Computed values

When C13H8ClCuN5O (space group P2_1/m) is calculated with r²SCAN+rVV10 shifted to the HSE06 gap, the refractive index at 589 nm for light polarized at 30° to a is 1.56, the index of refraction for b-polarized light (589 nm) is 2.00 and the index of refraction at 589 nm for light polarized 25° from the c-axis is 2.10.
When CsF6H3Pb (space group R-3) is calculated with r²SCAN shifted to the HSE06 gap, the no(589 nm) is 1.53 and the nc(589 nm) is 1.52.
When Ca2O6TaTm (space group P2_1/c) is calculated with r²SCAN shifted to the HSE06 gap, the index of refraction at 589 nm for light polarized 50° from the c-axis is 1.98, the index of refraction for b-polarized light (589 nm) is 2.00 and the refractive index at 589 nm for light polarized at 15° to a is 2.00.
When GeS (space group P4/nmm) is calculated with r²SCAN+rVV10 shifted to the HSE06 gap, the no(589 nm) is 6.39 and the nc(589 nm) is 4.55. In experiments on GeS (Pnma), the refractive index is 3.5 (single crystal, 298 K, zero-frequency limit, electronic part only).
When CeF11Zr2 (space group Ibam) is calculated with r²SCAN+U shifted to the HSE06 gap, the refractive index at 589 nm for light polarized along a is 1.49, the index of refraction for b-polarized light (589 nm) is 1.50 and the nc(589 nm) is 1.49.
We ran r²SCAN+rVV10 shifted to the HSE06 gap on HfK2MnSe4 (space group P2/m) and found that its n(589 nm) nearly ⊥ ab is 2.49, its index of refraction for b-polarized light (589 nm) is 3.04 and its refractive index at 589 nm for light polarized at 6° to a is 3.26.
When Sr2Zn7F18 (space group P-1) is calculated with r²SCAN shifted to the HSE06 gap, the principal refractive index at 589 nm (35° from b) is 1.51, the refractive index at 589 nm for light polarized at 62° to a is 1.51 and the refractive index at 589 nm for light polarized at 36° to a is 1.52.
When Ca(SCN)2·4H2O (space group P3221) is calculated with r²SCAN+rVV10 shifted to the HSE06 gap, the no(589 nm) is 1.76 and the nc(589 nm) is 1.73.
When AgF4Na (space group I4/mcm) is calculated with r²SCAN shifted to the HSE06 gap, the no(589 nm) is 1.68 and the nc(589 nm) is 1.87.
When AlBi2ClS4 (space group C2/m) is calculated with r²SCAN shifted to the HSE06 gap + SOC, the n(589 nm) nearly ⊥ ab is 3.21, the refractive index at 589 nm for light polarized at 7° to a is 3.44 and the index of refraction for b-polarized light (589 nm) is 3.55.
We ran r²SCAN shifted to the HSE06 gap on IrO6YZr (space group P-31c) and found that its no(589 nm) is 1.27 and its nc(589 nm) is 2.85.
We ran r²SCAN+rVV10 shifted to the HSE06 gap on KPaPbS4 (space group Imma) and found that its refractive index at 589 nm for light polarized along a is 2.55, its index of refraction for b-polarized light (589 nm) is 2.40 and its nc(589 nm) is 2.60.
When CaNi3(P2O7)2 (space group P21/c) is calculated with r²SCAN+U shifted to the HSE06 gap, the index of refraction for b-polarized light (589 nm) is 1.71, the refractive index at 589 nm for light polarized at 33° to a is 1.72 and the index of refraction at 589 nm for light polarized 11° from the c-axis is 1.73.
We ran r²SCAN shifted to the HSE06 gap on BaCa2O5Pt (space group Immm) and found that its refractive index at 589 nm for light polarized along a is 2.20, its index of refraction for b-polarized light (589 nm) is 2.15 and its nc(589 nm) is 2.24.
We ran r²SCAN+rVV10 shifted to the HSE06 gap on Br6KNdTl2 (space group R3) and found that its no(589 nm) is 1.96 and its nc(589 nm) is 1.92.
We ran r²SCAN+rVV10 shifted to the HSE06 gap on NH4NaPO3F·H2O (space group Pc) and found that its refractive index at 589 nm for light polarized at 5° to a is 1.48, its index of refraction for b-polarized light (589 nm) is 1.48 and its n(589 nm) nearly ⊥ ab is 1.50.